Computed values

When GeSi4 in I-4m2 (at 0.5 GPa) is calculated with PBEsol, the lowest optical phonon at the zone centre (negative if imaginary) is 81.39 cm⁻¹. When Ba1 Ra1 Te6 in P-4 is calculated with WC (remark: doubtful), the hole mass (harmonic mean over directions) is 0.500 m_e.